crystal & space group & case & method & remark & result \\
\hline
AlLaO3 & #63 & Va_O center, 8f site at (0, 0.31, 0.09), most favorable growth conditions for the defect & r²SCAN with HSE06 band edges & - & defect formation energy at the valence band maximum (q = +2) -5.51 eV; defect formation energy at the valence band maximum (q = +1) -2.83 eV; defect formation energy at the valence band maximum (q = 0) 0.98 eV; defect formation energy at the valence band maximum (q = -1) 6.67 eV; defect formation energy at the valence band maximum (q = -2) 12.70 eV \\
MgScGaO4 & Imma & Al on Mg's site, in the growth that favours it most & r²SCAN with HSE06 band edges & - & defect formation energy at the valence band maximum (q = +1) -2.92 eV; defect formation energy at the valence band maximum (q = 0) 1.81 eV \\
orthorhombic CaF2 & - & Li_i center, in the growth environment that most promotes this defect & r²SCAN with HSE06 band edges & further charges may be stable & defect formation energy at the valence band maximum (q = +1) -5.84 eV; defect formation energy at the valence band maximum (q = -1) 13.22 eV \\
Zn2GeSiN4 & #4 & Ge_Zn center, 2a site at x = 0.41, y = 0.5, z = 0.88, in equilibrium with the competing phases the host would decompose into & r²SCAN with HSE06 band edges & - & defect formation energy at the valence band maximum (q = +2) -2.89 eV; defect formation energy at the valence band maximum (q = 0) 3.71 eV \\
GeSb2Te4 & #160 & Va_Te center, 3a (0, 0, 0.11), allowed μ_i giving the lowest defect ΔH_f & r²SCAN+rVV10 with HSE06 band edges & further charges may be stable & defect formation energy at the valence band maximum (q = +2) 1.32 eV; defect formation energy at the valence band maximum (q = 0) 1.09 eV \\
gamma-Ge3N4 & #227 & Ga_Ge center, 8a site at x = 0.12, y = 0.12, z = 0.12, in equilibrium with the competing phases the host would decompose into & r²SCAN with HSE06 band edges & further charges may be stable & defect formation energy at the valence band maximum (q = -1) 2.68 eV \\
InMg2CuS4 & #121 & Va_S center, in the growth environment that most promotes this defect & r²SCAN with HSE06 band edges & - & defect formation energy at the valence band maximum (q = +2) 0.67 eV; defect formation energy at the valence band maximum (q = +1) 2.28 eV; defect formation energy at the valence band maximum (q = 0) 2.00 eV; defect formation energy at the valence band maximum (q = -1) 5.05 eV; defect formation energy at the valence band maximum (q = -2) 6.66 eV \\
GeSiS3 & P21/c & Al on Si's site, in the growth that favours it most & r²SCAN+rVV10 with HSE06 band edges & further charges may be stable & defect formation energy at the valence band maximum (q = 0) 0.87 eV; defect formation energy at the valence band maximum (q = -1) 1.51 eV \\
Bi2AsS2 & #12 & Se_S center, 4i, frac. coords. 0.47 0 0.76, growth conditions minimizing the defect's E_form & r²SCAN+rVV10 with HSE06 band edges & - & defect formation energy at the valence band maximum (q = 0) 0.03 eV \\
Mg2GeO4 & Imma, No. 74 & substitutional samarium impurity at the magnesium site, site 4e at 0 0.25 0.64, in the growth that favours it most & r²SCAN with HSE06 band edges & - & defect formation energy at the valence band maximum (q = +1) -1.60 eV; defect formation energy at the valence band maximum (q = -1) 8.18 eV \\
ReBa2LiN4 & #11 & O_N center, 2e site at (0.37, 0.25, 0.03), most favorable growth conditions for the defect & r²SCAN with HSE06 band edges & further charges may be stable & defect formation energy at the valence band maximum (q = +1) -1.44 eV; defect formation energy at the valence band maximum (q = -1) 4.31 eV \\
Na2KP3O9 & #2 & Cl_O center, 2i, frac. coords. 0.39 0.11 0.23, growth conditions minimizing the defect's E_form & r²SCAN with HSE06 band edges & - & defect formation energy at the valence band maximum (q = +1) -1.92 eV; defect formation energy at the valence band maximum (q = 0) 2.70 eV; defect formation energy at the valence band maximum (q = -1) 7.09 eV \\